Ti3Fe2Ag in #123; DFT (r2SCAN); lightness (L*): 76; CIE 1976 a* coordinate: 3; yellowness (b*): 0.00; metric chroma C*_ab: 3
C32H28N2S4 in #2; r²SCAN+rVV10 shifted to the HSE06 gap; long-wavelength index of refraction: 1.85; high-frequency relative permittivity: 3.43; refractive index at 589 nm: 1.91; optical birefringence (λ → ∞): 0.281; birefringence (λ = 589 nm): 0.320; Abbe number: 19
Sr3Rh4Al12 in #194; DFT (r2SCAN); avg. Bader vol. (Sr): 17.5 Å3; avg. Bader vol. (Rh): 33.9 Å3; avg. Bader vol. (Al): 12.2 Å3
Ca3ZnAl3Ge2 in P-62m; DFT (r2SCAN); calcium 3d density of states at the Fermi energy per eV per calcium atom: 0.26; zinc 3d density of states at the Fermi energy per eV per zinc atom: 0.022; aluminum 3p density of states at the Fermi energy per eV per aluminum atom: 0.32; germanium 4s density of states at the Fermi energy per eV per germanium atom: 0.052; germanium 4p density of states at the Fermi energy per eV per germanium atom: 0.22
SrLa5Te8 in #82; r²SCAN+rVV10; compression modulus: 52 GPa
SrAg2MgF6 in #14; DFT (r2SCAN); elastic shear modulus: 21.6 GPa; Young's modulus: 59.2 GPa; negative ratio of transverse to axial strain: 0.37; calculated density: 5.12 g/cm³; bulk modulus −V(∂P/∂V): 74.1 GPa; universal anisotropy index A^U: 0.81
K3CuCd2F9 in #12; r²SCAN+U; F 2p orbital occupancy per atom: 5.8; centre of gravity of the occupied F 2p states with respect to the top of the valence band: -2.88 eV
In3Sn in #225; DFT (r2SCAN); Sn 5p orbital occupancy per atom: 2.3; occupied Sn 5p band center relative to the Fermi level: -2.94 eV
C3H5N4NaO6 in #14; r²SCAN+rVV10 shifted to the HSE06 gap; direct absorption onset at α = 1 μm⁻¹: 4.93 eV; computed blueshift of the absorption onset from the bandgap: 0.30 eV; direct absorption onset at α = 10 μm⁻¹: 5.94 eV; direct optical absorption coefficient α at λ = 589 nm: 0.00 per μm; ideal solar cell efficiency η (thickness L = 0.5 μm, direct absorption): 0.0 %
TiTcRhGe in #216; r²SCAN shifted to the HSE06 gap; direct optical absorption coefficient α at λ = 589 nm: 28 per μm; ideal solar cell efficiency η (thickness L = 0.5 μm, direct absorption): 19.0 %
Ba3Cu2Ga3 in C2/m; DFT (r2SCAN); Ba 5p orbital occupancy per atom: 6.0; occupied Ba 5p band center relative to the Fermi level: -13.97 eV; Cu 3d orbital occupancy per atom: 9.7; occupied Cu 3d band center relative to the Fermi level: -3.25 eV; Ga 4s orbital occupancy per atom: 1.6; occupied Ga 4s band center relative to the Fermi level: -5.83 eV
CoIrGe in #62; DFT (r2SCAN); Ge 4p orbital occupancy per atom: 2.9; occupied Ge 4p band center relative to the Fermi level: -5.06 eV
Li3SmDy2S6 in #12; r²SCAN shifted to the HSE06 gap; long-wavelength index of refraction: 2.33; high-frequency relative permittivity: 5.44; refractive index at 589 nm: 2.45; optical birefringence (λ → ∞): 0.099; birefringence (λ = 589 nm): 0.120; Abbe number: 14
Ti8WSb2 in #71; DFT (r2SCAN); density of states at the Fermi level: 0.62 per eV per atom
CuCrIrO6 in #9; r²SCAN+U; EFG V_zz (Cu): -17.8 ×10²¹ V/m²; EFG asymmetry (Cu): 0.27; modulus of the copper nuclear quadrupole coupling e²Qq/h: 94.7 MHz; highest ν_NQR(Cu): 47.9 MHz; EFG V_zz (Cr): -4.40 ×10²¹ V/m²; EFG asymmetry (Cr): 0.28
TiNbCo4 in #216; DFT (r2SCAN); d_NN(Co–Co): 2.38 angstrom; minimum niobium–cobalt bond distance d_min: 2.79 angstrom; minimum titanium–cobalt bond distance d_min: 2.79 angstrom